First-principles data

formula  symmetry  experimental value  functional  result
Ru$_{2}$CaBa$_{3}$O$_{9}$  P$\bar{3}$m1, No. 164  -  DFT (r2SCAN)  n-type DOS effective mass 5.0 mₑ; N$_{C}$ (300 K) 2.8e+20 cm^-3; energy offset of the next same-spin conduction band 0.18 eV; hole effective mass m$_{h}$* 3.2 mₑ; hole DOS effective mass 8.6 mₑ; effective density of states in the valence band at 300 K 6.3e+20 cm^-3
Ra2SmBiO6  Fm-3m  -  DFT (r2SCAN)  n-type DOS effective mass 0.90 mₑ; N$_{C}$ (300 K) 2.1e+19 cm^-3; CB1–CB2 separation 2.87 eV; hole effective mass m$_{h}$* 2.5 mₑ; hole DOS effective mass 10 mₑ; effective density of states in the valence band at 300 K 8.2e+20 cm^-3
Cd$_{3}$Na$_{2}$Br$_{8}$  C2/m, No. 12  -  r2SCAN+rVV10  n-type DOS effective mass 0.33 mₑ; N$_{C}$ (300 K) 4.7e+18 cm^-3; CB1–CB2 separation 1.15 eV; hole effective mass m$_{h}$* 2.8 mₑ; hole DOS effective mass 4.3 mₑ; effective density of states in the valence band at 300 K 2.3e+20 cm^-3
C$_{10}$H$_{18}$CdO$_{9}$  C2/c, No. 15  -  r2SCAN+rVV10  n-type DOS effective mass 2.6 mₑ; N$_{C}$ (300 K) 1e+20 cm^-3; CB1–CB2 separation 0.00 eV; hole effective mass m$_{h}$* 8.8 mₑ; hole DOS effective mass 8.5 mₑ; effective density of states in the valence band at 300 K 6.3e+20 cm^-3
Ba3Al(BO3)3  R-3  -  DFT (r2SCAN)  n-type DOS effective mass 1.1 mₑ; N$_{C}$ (300 K) 2.9e+19 cm^-3; CB1–CB2 separation 0.12 eV; hole effective mass m$_{h}$* 6.0 mₑ; hole DOS effective mass 9.0 mₑ; effective density of states in the valence band at 300 K 6.8e+20 cm^-3
AgYSr$_{2}$S$_{4}$  P2/m, No. 10  -  DFT (r2SCAN)  n-type DOS effective mass 0.91 mₑ; N$_{C}$ (300 K) 2.2e+19 cm^-3; CB1–CB2 separation 1.44 eV; hole effective mass m$_{h}$* 0.73 mₑ; hole DOS effective mass 1.1 mₑ; effective density of states in the valence band at 300 K 2.8e+19 cm^-3
BeAgCsF$_{4}$  P2$_{1}$/m, No. 11  -  DFT (r2SCAN)  n-type DOS effective mass 0.70 mₑ; N$_{C}$ (300 K) 1.5e+19 cm^-3; CB1–CB2 separation 3.02 eV; hole effective mass m$_{h}$* 3.3 mₑ; hole DOS effective mass 14 mₑ; effective density of states in the valence band at 300 K 1.3e+21 cm^-3
α-silver gallium oxide  -  -  DFT (r2SCAN)  n-type DOS effective mass 0.37 mₑ; N$_{C}$ (300 K) 5.7e+18 cm^-3; CB1–CB2 separation 4.63 eV; hole effective mass m$_{h}$* 0.98 mₑ; hole DOS effective mass 5.2 mₑ; effective density of states in the valence band at 300 K 3e+20 cm^-3
V$_{2}$ZrMgO$_{6}$  P1, No. 1  -  r2SCAN+U  n-type DOS effective mass 16 mₑ; N$_{C}$ (300 K) 1.7e+21 cm^-3; energy offset of the next same-spin conduction band 0.19 eV; hole effective mass m$_{h}$* 14 mₑ; hole DOS effective mass 19 mₑ; effective density of states in the valence band at 300 K 2e+21 cm^-3
TaCuO$_{3}$  R$\bar{3}$, No. 148  -  DFT (r2SCAN)  n-type DOS effective mass 9.0 mₑ; N$_{C}$ (300 K) 6.8e+20 cm^-3; CB1–CB2 separation 0.15 eV; hole effective mass m$_{h}$* 9.9 mₑ; hole DOS effective mass 22 mₑ; effective density of states in the valence band at 300 K 2.5e+21 cm^-3
Ir$_{5}$Ta$_{4}$Sb$_{5}$  I$\bar{4}$, No. 82  -  DFT (r2SCAN)  n-type DOS effective mass 1.1 mₑ; N$_{C}$ (300 K) 2.9e+19 cm^-3; CB1–CB2 separation 0.42 eV; hole effective mass m$_{h}$* 0.93 mₑ; hole DOS effective mass 2.6 mₑ; effective density of states in the valence band at 300 K 1e+20 cm^-3
Rb3SbSe4  I-43m  -  r2SCAN+rVV10  n-type DOS effective mass 0.76 mₑ; N$_{C}$ (300 K) 1.7e+19 cm^-3; CB1–CB2 separation 1.98 eV; hole effective mass m$_{h}$* 2.0 mₑ; hole DOS effective mass 3.8 mₑ; effective density of states in the valence band at 300 K 1.8e+20 cm^-3
ordered Ba$_{0.8}$Sr$_{0.2}$F$_{2}$  I4/m, No. 87  -  DFT (r2SCAN)  n-type DOS effective mass 0.52 mₑ; N$_{C}$ (300 K) 9.4e+18 cm^-3; CB1–CB2 separation 0.55 eV; hole effective mass m$_{h}$* 10 mₑ; hole DOS effective mass 23 mₑ; effective density of states in the valence band at 300 K 2.7e+21 cm^-3
PuTbBaO$_{6}$  P$\bar{3}$1c, No. 163  -  DFT (r2SCAN)  n-type DOS effective mass 13 mₑ; N$_{C}$ (300 K) 1.1e+21 cm^-3; energy offset of the next same-spin conduction band 0.00 eV; exchange splitting between the conduction band minima of the two spin channels 0.15 eV; hole effective mass m$_{h}$* 4.3 mₑ; hole DOS effective mass 2.8 mₑ
C$_{14}$H$_{10}$O$_{6}$S  P2$_{1}$/m, No. 11  -  r2SCAN+rVV10  n-type DOS effective mass 2.0 mₑ; N$_{C}$ (300 K) 7.3e+19 cm^-3; CB1–CB2 separation 0.12 eV; hole effective mass m$_{h}$* 1.8 mₑ; hole DOS effective mass 2.5 mₑ; effective density of states in the valence band at 300 K 1e+20 cm^-3
AuCuRb$_{2}$H$_{6}$  I4/mmm, No. 139  -  DFT (r2SCAN)  n-type DOS effective mass 4.2 mₑ; N$_{C}$ (300 K) 2.1e+20 cm^-3; CB1–CB2 separation 0.94 eV; hole effective mass m$_{h}$* 0.47 mₑ; hole DOS effective mass 1.5 mₑ; effective density of states in the valence band at 300 K 4.7e+19 cm^-3
MgInAlO4  P4122  -  DFT (r2SCAN)  n-type DOS effective mass 0.34 mₑ; N$_{C}$ (300 K) 5e+18 cm^-3; CB1–CB2 separation 2.01 eV; hole effective mass m$_{h}$* 2.1 mₑ; hole DOS effective mass 2.9 mₑ; effective density of states in the valence band at 300 K 1.2e+20 cm^-3
Cu3B6O12·H2O  Fdd2  -  DFT (r2SCAN)  n-type DOS effective mass 22 mₑ; N$_{C}$ (300 K) 2.6e+21 cm^-3; energy offset of the next same-spin conduction band 0.21 eV; exchange splitting between the conduction band minima of the two spin channels 0.01 eV; hole effective mass m$_{h}$* 8.4 mₑ; hole DOS effective mass 6.1 mₑ
Fe$_{2}$F$_{5}$·2H$_{2}$O  C2/c, No. 15  -  r2SCAN+U  n-type DOS effective mass 31 mₑ; N$_{C}$ (300 K) 4.3e+21 cm^-3; energy offset of the next same-spin conduction band 0.02 eV; hole effective mass m$_{h}$* 42 mₑ; hole DOS effective mass 22 mₑ; effective density of states in the valence band at 300 K 2.7e+21 cm^-3
MgCdNp2O8  Cmmm  -  DFT (r2SCAN)  n-type DOS effective mass 5.2 mₑ; N$_{C}$ (300 K) 3e+20 cm^-3; energy offset of the next same-spin conduction band 0.00 eV; hole effective mass m$_{h}$* 40 mₑ; hole DOS effective mass 20 mₑ; effective density of states in the valence band at 300 K 2.3e+21 cm^-3
α-arsenic tritelluride  -  hole mass 0.5 m_e  r2SCAN+rVV10  n-type DOS effective mass 0.47 mₑ; N$_{C}$ (300 K) 8.2e+18 cm^-3; CB1–CB2 separation 0.08 eV; hole effective mass m$_{h}$* 0.32 mₑ; hole DOS effective mass 0.96 mₑ; effective density of states in the valence band at 300 K 2.4e+19 cm^-3
NbCoBa$_{2}$O$_{6}$  I4/mmm, No. 139  -  r2SCAN+U  n-type DOS effective mass 8.2 mₑ; N$_{C}$ (300 K) 5.8e+20 cm^-3; energy offset of the next same-spin conduction band 0.00 eV; hole effective mass m$_{h}$* 1.3 mₑ; hole DOS effective mass 1.9 mₑ; effective density of states in the valence band at 300 K 6.6e+19 cm^-3
Mg2TeS4  Fdd2  -  DFT (r2SCAN)  n-type DOS effective mass 0.71 mₑ; N$_{C}$ (300 K) 1.5e+19 cm^-3; CB1–CB2 separation 0.17 eV; hole effective mass m$_{h}$* 1.0 mₑ; hole DOS effective mass 1.5 mₑ; effective density of states in the valence band at 300 K 4.7e+19 cm^-3
IrCoCa$_{2}$O$_{6}$  P2$_{1}$/c, No. 14  -  r2SCAN+U  n-type DOS effective mass 7.5 mₑ; N$_{C}$ (300 K) 5.2e+20 cm^-3; energy offset of the next same-spin conduction band 0.00 eV; hole effective mass m$_{h}$* 7.0 mₑ; hole DOS effective mass 8.9 mₑ; effective density of states in the valence band at 300 K 6.7e+20 cm^-3
LaSeO$_{3}$F  P2$_{1}$/m, No. 11  -  DFT (r2SCAN)  n-type DOS effective mass 3.4 mₑ; N$_{C}$ (300 K) 1.6e+20 cm^-3; CB1–CB2 separation 0.03 eV; hole effective mass m$_{h}$* 2.3 mₑ; hole DOS effective mass 3.3 mₑ; effective density of states in the valence band at 300 K 1.5e+20 cm^-3
Au$_{2}$AgTlF$_{8}$  I$\bar{4}$, No. 82  -  DFT (r2SCAN)  n-type DOS effective mass 6.8 mₑ; N$_{C}$ (300 K) 4.4e+20 cm^-3; CB1–CB2 separation 0.88 eV; hole effective mass m$_{h}$* 3.8 mₑ; hole DOS effective mass 14 mₑ; effective density of states in the valence band at 300 K 1.3e+21 cm^-3
ScPuCl5  C2/c  -  r2SCAN+rVV10  n-type DOS effective mass 3.0 mₑ; N$_{C}$ (300 K) 1.3e+20 cm^-3; energy offset of the next same-spin conduction band 0.00 eV; exchange splitting between the conduction band minima of the two spin channels 0.21 eV; hole effective mass m$_{h}$* 5.9 mₑ; hole DOS effective mass 5.6 mₑ
rock-salt radium oxide  -  -  DFT (r2SCAN)  n-type DOS effective mass 1.2 mₑ; N$_{C}$ (300 K) 3.2e+19 cm^-3; CB1–CB2 separation 3.77 eV; hole effective mass m$_{h}$* 0.94 mₑ; hole DOS effective mass 3.4 mₑ; effective density of states in the valence band at 300 K 1.6e+20 cm^-3
NpKCl$_{6}$  P$\bar{3}$1c, No. 163  -  r2SCAN+rVV10  n-type DOS effective mass 12 mₑ; N$_{C}$ (300 K) 1.1e+21 cm^-3; energy offset of the next same-spin conduction band 0.00 eV; hole effective mass m$_{h}$* 34 mₑ; hole DOS effective mass 16 mₑ; effective density of states in the valence band at 300 K 1.6e+21 cm^-3
BaAs$_{2}$S$_{4}$  Cc, No. 9  -  r2SCAN+rVV10  n-type DOS effective mass 1.7 mₑ; N$_{C}$ (300 K) 5.6e+19 cm^-3; CB1–CB2 separation 0.13 eV; hole effective mass m$_{h}$* 2.7 mₑ; hole DOS effective mass 2.7 mₑ; effective density of states in the valence band at 300 K 1.1e+20 cm^-3
C$_{3}$H$_{12}$N$_{12}$O$_{2}$  P$\bar{1}$, No. 2  -  r2SCAN+rVV10  n-type DOS effective mass 5.8 mₑ; N$_{C}$ (300 K) 3.5e+20 cm^-3; CB1–CB2 separation 0.05 eV; hole DOS effective mass 19 mₑ; effective density of states in the valence band at 300 K 2.1e+21 cm^-3; ΔE(VB1–VB2) 0.04 eV
VCrMg$_{30}$O$_{32}$  P4/mmm, No. 123  -  r2SCAN+U  n-type DOS effective mass 1.7 mₑ; N$_{C}$ (300 K) 5.7e+19 cm^-3; energy offset of the next same-spin conduction band 0.38 eV; exchange splitting between the conduction band minima of the two spin channels 0.34 eV; hole effective mass m$_{h}$* 39 mₑ; hole DOS effective mass 7.8 mₑ